Ca2SiS4 (Pnma); first-order quasi-harmonic phonons in HSE06 (with r2SCAN's k-mesh correction); quasi-harmonic atomic volume at 300 K (HSE06): 25.18 Å³ per atom; fraction of the positive contribution to thermal expansion canceled by modes with negative Grüneisen parameters at 300 K (HSE06): 9 %